{"formula": "amorphous SiOₓ with x = 1.5 (modelled as Si44O66)", "case": "reaction Si-Si + HF → Si-F + H-Si of one molecule with one Si-Si bond, at the bond with the lowest transition state found", "xc": "PBE0-D3(BJ) on r2SCAN+rVV10 geometries", "remark": "barely checked against measurements; the glass is a bond-switching model; probably about 0.2 eV too low, to judge by coupled cluster on molecules", "energy barrier relative to the most stable pre-reaction complex at the bond [eV]": 1.18}
{"formula": "Si-C bond breaking in the Si(OH)3-CH2SiH3 model cluster for SiC or SiCO (etch species: OH⁻, solvent: water)", "case": "associative pathway, 6 additional explicit waters, etchant concentration 1 mol/L", "xc": "ωB97M-V/C-PCM//B3LYP-D4", "remark": "this method missed its lab check", "Gibbs energy change ΔG for forming the prereaction complex from the separated reactants at 25 °C [kJ mol⁻¹]": -18.8, "free energy of the Si–O bond-forming transition state TS1 relative to the isolated reactants at 25 °C [kJ mol⁻¹]": 48.4, "free energy ΔG of the reaction intermediate referenced to infinitely separated reactants (adduct, 25 °C) [kJ mol⁻¹]": 26.1, "Gibbs free energy of TS2 (Si–C bond cleavage with H transfer) relative to the separated reactants at 25 °C [kJ mol⁻¹]": 90.2, "product-complex free energy at 25 °C, referenced to the free reactants [kJ mol⁻¹]": -89.6}